Calculated properties

- gas-phase dissociative ionization e⁻ + SbCl2(NHMe) → SbCl(NHMe)⁺ + Cl + 2 e⁻: B2GP-PLYP-D3(BJ)//ωB97X-D3(BJ) (remark: not checked against measurements) thermochemical reaction threshold ΔE(0 K) 10.40 eV
- gas-phase DEA reaction PtO(OH) + e⁻ → Pt(OH)⁻ + O: CCSD(T)//ωB97X-D3(BJ) (remark: not checked against measurements; some of this molecule's thresholds have a large triples correction; spin-contaminated) thermochemical reaction threshold ΔE(0 K) 2.48 eV
- the gas-phase dissociative electron attachment e⁻ + SiHClI → SiHI⁻ + Cl: r²SCAN-D4//ωB97X-D3(BJ) (remark: not checked against measurements) thermochemical reaction threshold ΔE(0 K) 1.94 eV
- gas-phase dissociative electron attachment e⁻ + Hguan → (CH3)2NC(NH)NCH(CH3)2 + iPr⁻, parent molecule: N,N'-diisopropyl-N'',N''-dimethylguanidine: ωB97M-V//ωB97X-D3(BJ) (remark: not checked against measurements) thermochemical reaction threshold ΔE(0 K) 3.62 eV
- gas-phase dissociative attachment (e + SnCl2(OH2) → Cl + SnCl(OH2)⁻, anion made up of weakly associated fragments): CCSD(T)//ωB97X-D3(BJ) (remark: not checked against measurements) thermochemical reaction threshold ΔE(0 K) 2.75 eV
- the gas-phase dissociative electron attachment e⁻ + Zn(nPr) → Zn + nPr⁻: B2GP-PLYP-D3(BJ)//ωB97X-D3(BJ) (remark: not checked against measurements) thermochemical reaction threshold ΔE(0 K) 0.61 eV
- gas-phase ion-pair formation e⁻ + Hdmamp → CH2NMe2⁺ + (CH3)2COH⁻ + e⁻, parent molecule: 1-dimethylamino-2-methyl-2-propanol: B2GP-PLYP-D3(BJ)//ωB97X-D3(BJ) (remark: not checked against measurements) thermochemical reaction threshold ΔE(0 K) 8.71 eV
- AuO(g) + e⁻ → Au⁻(g) + O(g): PBE0-D3(BJ)//ωB97X-D3(BJ) (remark: not checked against measurements; includes a large, rough spin-orbit shift) thermochemical reaction threshold ΔE(0 K) 0.15 eV
- gas-phase dissociative electron attachment e⁻ + InH(OMe)2 → InH(OMe) + OCH3⁻: PBE0-D3(BJ)//ωB97X-D3(BJ) (remark: not checked against measurements) thermochemical reaction threshold ΔE(0 K) 1.51 eV
- the gas-phase dissociative electron attachment e⁻ + n-C6H14 → CH3CH2CH2CH2CH2⁻ + CH3, parent molecule: hexane: ωB97M-V//ωB97X-D3(BJ) (remark: not checked against measurements) thermochemical reaction threshold ΔE(0 K) 3.82 eV
- gas-phase dissociative ionization e⁻ + IrCp(OH2) → IrCp⁺ + H2O + 2 e⁻: PBE0-D3(BJ)//ωB97X-D3(BJ) (remark: not checked against measurements; a ground state's spin is unsure) thermochemical reaction threshold ΔE(0 K) 7.32 eV
- the gas-phase dissociative ionization e⁻ + CFClBr2 → CFBr2 + Cl⁺ + 2 e⁻: PBE0-D3(BJ)//ωB97X-D3(BJ) thermochemical reaction threshold ΔE(0 K) 16.06 eV
- gas-phase dissociative electron attachment e⁻ + Ru(acac)3 → Ru(acac)2 + acac⁻, acac: acetylacetonato: r²SCAN-D4//ωB97X-D3(BJ) (remark: not checked against measurements) thermochemical reaction threshold ΔE(0 K) 0.67 eV
- Co(SiCl3)(g) + e⁻ → Co(g) + SiCl3⁻(g): r²SCAN-D4//ωB97X-D3(BJ) (remark: not checked against measurements) thermochemical reaction threshold ΔE(0 K) -0.12 eV
- gas-phase dissociative ionization e⁻ + Hf(NMe2)(OMe) → Hf(NMe2) + OCH3⁺ (rearranged) + 2 e⁻: PBE0-D3(BJ)//ωB97X-D3(BJ) (remark: not checked against measurements) thermochemical reaction threshold ΔE(0 K) 12.32 eV
- gas-phase ion-pair formation e⁻ + In(allyl) → In⁺ + allyl⁻ + e⁻: ωB97M-V//ωB97X-D3(BJ) (remark: not checked against measurements; a structure keeps a stray imaginary mode) thermochemical reaction threshold ΔE(0 K) 7.15 eV
- e + AlCl2(NSi2H6) → NSi2H6 + AlCl2+ + 2e (dissociative ionization, gas phase): r²SCAN-D4//ωB97X-D3(BJ) (remark: not checked against measurements) thermochemical reaction threshold ΔE(0 K) 12.43 eV
- electron-impact ion-pair formation from gas-phase TeO(OH) yielding TeO⁺ and OH⁻: PBE0-D3(BJ)//ωB97X-D3(BJ) (remark: not checked against measurements) thermochemical reaction threshold ΔE(0 K) 10.53 eV
- gas-phase dissociative ionization e⁻ + Mo(NtBu)(NH2) → Mo(NH2)⁺ + NtBu + 2 e⁻: PBE0-D3(BJ)//ωB97X-D3(BJ) (remark: not checked against measurements) thermochemical reaction threshold ΔE(0 K) 11.28 eV
- the gas-phase dissociative ionization e⁻ + WCl5(SMe2) → WCl5 + Me2S⁺ + 2 e⁻: B2GP-PLYP-D3(BJ)//ωB97X-D3(BJ) (remark: not checked against measurements) thermochemical reaction threshold ΔE(0 K) 9.65 eV
- the gas-phase dissociative electron attachment e⁻ + VO(OH) → V(OH) + O⁻: CCSD(T)//ωB97X-D3(BJ) (remark: not checked against measurements; some of this molecule's thresholds have a large triples correction) thermochemical reaction threshold ΔE(0 K) 5.30 eV
- gas-phase electron-impact dissociative ionization ZnCl2(NH3) + e⁻ → NH3⁺ + ZnCl2 + 2e⁻: r²SCAN-D4//ωB97X-D3(BJ) (remark: not checked against measurements) thermochemical reaction threshold ΔE(0 K) 10.82 eV
- gas-phase EI fragmentation pathway W(CF3)Cl5 + e⁻ → W(CF3)Cl4 + Cl⁺ + 2e⁻: r²SCAN-D4//ωB97X-D3(BJ) (remark: not checked against measurements) thermochemical reaction threshold ΔE(0 K) 15.51 eV
- electron-impact cracking of NiHBr gas to NiBr⁺ + H + 2e⁻: B2GP-PLYP-D3(BJ)//ωB97X-D3(BJ) (remark: not checked against measurements; a ground state's spin is unsure) thermochemical reaction threshold ΔE(0 K) 11.34 eV